First-principles data

Formula & Theory & Log10 of the forward rate constant in s⁻¹ (200 °C) & Log10 of the forward rate constant in s⁻¹ (300 °C) & Log10 of the forward rate constant in s⁻¹ (400 °C) & Log10 of the backward rate constant in s⁻¹ (300 °C, per site at unit coverages) \\
\hline
surface reaction CH$_{3}$NHC_ads → CH$_{2}$NHC_ads + H_ads on CoSi$_{2}$(110), Co/Si termination & harmonic transition-state theory on RPBE//rev-vdW-DF2 & -2.0 & 0.4 & 2.2 & 5.8 \\